Calculated properties

[r2SCAN + T-matrix and Boltzmann transport] α-Al2O3, cerium incorporated on the aluminum sublattice (Ce_Al), q = +1, defect density 1×10²⁰ cm⁻³, RTA at 300 K, without phonon-carrier scattering (remark: this method missed its lab check on dopants that give free carriers; the defect's scattering is probably a little low; may not be converged in the phonon mesh): frequency below which phonons carry 50% of the heat = 5.3 THz, cutoff phonon mean free path for 50% accumulation of κ_lat = 31 nm
[PBEsol + Boltzmann transport] RuAl(110) surface, CsCl prototype, beneath a thin TaN film quenched from the melt, 44 atoms/nm² layer, averaged over 2 samples, 101 Å² surface cell (remark: the same calculation in r2SCAN missed its lab check on pure metals; a learned potential made the layer): degree of diffuse electron scattering, 1 - p (0 when purely specular) = 0.666, resistivity increase due to surface scattering times film thickness, per surface, for thick films, averaged over the direction of current flow = 7.24 μΩ cm nm, (ρ − ρ_bulk)·d per surface of a thick film, current parallel to [001] = 3.35 μΩ cm nm, (ρ − ρ_bulk)·d per surface of a thick film, current parallel to [1-10] = 11.13 μΩ cm nm
[HSE06] SiO2/4H-SiC(1-100), added F atom (bonded to 1 Si at 1.59 Å; 1.2 Å into the amorphous SiO2 from the interface) at a Si dangling bond (backed by three C) with added F (charge 0; 0.5 Å into the amorphous SiO2 from the interface) in a stack (remark: one small model of the interface): IAO-derived net atomic charge q(F) in the ground state = -0.52 e
[HSE06 on r2SCAN geometries] amorphous 2:1:2 indium-gallium-zinc oxide, In atom (neighbours O at 2.09, 2.12, 2.13, 2.21, 2.23 and 2.46 Å; nearest metal Zn at 2.88 Å; 5.36 Å from the defect) at an O vacancy holding one H (charge 0; as H on metal; the missing O was bonded to 2 In and 1 Ga; nearest metals Ga at 1.6 Å, In at 1.8 Å, In at 3.2 Å, Ga at 3.2 Å and Zn at 3.5 Å) (remark: not checked against measurements; a learned potential made the glass; this method's Ga and In couplings were 30 to 70% too small in two measured radicals; the isotropic part lacks core polarization; this form is never the stable one in HSE06): Fermi contact term for ¹¹⁵In = 57.4 MHz, principal value of A(¹¹⁵In) with the smallest magnitude = 55.9 MHz, principal ¹¹⁵In hyperfine coupling constant of intermediate magnitude = 56.0 MHz, ¹¹⁵In hyperfine interaction along the principal axis of strongest coupling = 60.3 MHz